Simulation summary

[HSE06//r2SCAN+rVV10] initially adsorbate-free β-Si3N4(0001) surface in a rearranged configuration, carrying adsorbed H at 2.7/nm², removal of one surface atom as NH3(g), 1.50 nm² cell (remark: not checked against measurements; an upper bound): removal energy (at the easiest site found, with any ligands taken from the surface) = 6.73 eV
[rev-vdW-DF2//r2SCAN+rVV10] initially unpassivated 4H-SiC(11-20) with 14.9 nm⁻² adsorbed Cl, removal of one surface atom as SiCl3(g), 1.07 nm² cell (remark: not checked against measurements; a rebuilt layer, which a real surface needn't reach; an upper bound): removal energy (at the easiest site found, with any ligands taken from the surface) = 4.87 eV